First-principles data

orthorhombic Sr<sub>2</sub>Pd<sub>4</sub>Sn<sub>3</sub> (Cmce) by r2SCAN -> average Bader volume per Sr atom 18.5 Å³, average Bader volume per Pd atom 22.7 Å³, average Bader volume per Sn atom 23.3 Å³
tetragonal Ca<sub>2</sub>TiPd<sub>3</sub>Sb<sub>4</sub> (P-4m2) by r2SCAN -> average Bader volume per Ca atom 15.2 Å³, average Bader volume per Ti atom 13.1 Å³, average Bader volume per Pd atom 23.7 Å³, average Bader volume per Sb atom 28.6 Å³
cubic TiPdZnIn (F-43m) by r2SCAN -> average Bader volume per Ti atom 11.2 Å³, average Bader volume per Pd atom 20.6 Å³, average Bader volume per Zn atom 15.7 Å³, average Bader volume per In atom 17.9 Å³
trigonal NaLiMgSe<sub>2</sub> (P3m1) by r2SCAN -> average Bader volume per Na atom 9.9 Å³, average Bader volume per Li atom 3.7 Å³, average Bader volume per Mg atom 6.7 Å³, average Bader volume per Se atom 45.6 Å³
triclinic Cs<sub>2</sub>HgIn<sub>2</sub>Cl<sub>6</sub> (P-1) by r2SCAN+rVV10 -> average Bader volume per Cs atom 38.6 Å³, average Bader volume per Hg atom 43.4 Å³, average Bader volume per In atom 23.4 Å³, average Bader volume per Cl atom 35.0 Å³
orthorhombic Cr<sub>2</sub>IrB<sub>2</sub> (Cmcm) by r2SCAN -> average Bader volume per Cr atom 8.8 Å³, average Bader volume per Ir atom 17.0 Å³, average Bader volume per B atom 7.5 Å³
cubic CaSnF<sub>6</sub> (Fm-3m) by r2SCAN -> average Bader volume per Ca atom 12.0 Å³, average Bader volume per Sn atom 9.2 Å³, average Bader volume per F atom 17.5 Å³
GdRuGe (Pnma) by r2SCAN -> average Bader volume per Gd atom 17.3 Å³, average Bader volume per Ru atom 20.9 Å³, average Bader volume per Ge atom 18.7 Å³
orthorhombic K<sub>2</sub>MnTiS<sub>4</sub> (Fddd) by r2SCAN+rVV10 -> average Bader volume per K atom 23.1 Å³, average Bader volume per Mn atom 13.4 Å³, average Bader volume per Ti atom 10.1 Å³, average Bader volume per S atom 35.7 Å³
rhombohedral Sr<sub>3</sub>Mg<sub>7</sub>Ag<sub>2</sub> (R-3m) by r2SCAN -> average Bader volume per Sr atom 24.0 Å³, average Bader volume per Mg atom 23.3 Å³, average Bader volume per Ag atom 49.7 Å³
CsNaMoS4 (P21/m) by r2SCAN+rVV10 -> average Bader volume per Cs atom 37.6 Å³, average Bader volume per Na atom 9.9 Å³, average Bader volume per Mo atom 14.2 Å³, average Bader volume per S atom 34.1 Å³
orthorhombic Ni<sub>8</sub>Si<sub>2</sub>As (Immm) by r2SCAN -> average Bader volume per Ni atom 10.9 Å³, average Bader volume per Si atom 10.5 Å³, average Bader volume per As atom 13.9 Å³
hexagonal Hf<sub>2</sub>CuAl<sub>3</sub> (P6<sub>3</sub>/mmc) by r2SCAN -> average Bader volume per Hf atom 16.9 Å³, average Bader volume per Cu atom 19.8 Å³, average Bader volume per Al atom 14.9 Å³
monoclinic Rb<sub>3</sub>PbF<sub>7</sub> (Cm) by r2SCAN -> average Bader volume per Rb atom 26.6 Å³, average Bader volume per Pb atom 12.5 Å³, average Bader volume per F atom 16.7 Å³
orthorhombic Pd<sub>3</sub>Zn<sub>5</sub> (Cmmm) by r2SCAN -> average Bader volume per Pd atom 17.1 Å³, average Bader volume per Zn atom 12.1 Å³
orthorhombic Sr<sub>3</sub>AcMn<sub>2</sub>O<sub>8</sub> (Amm2) by r2SCAN+U -> average Bader volume per Sr atom 16.2 Å³, average Bader volume per Mn atom 7.0 Å³, average Bader volume per Ac atom 20.8 Å³, average Bader volume per O atom 13.3 Å³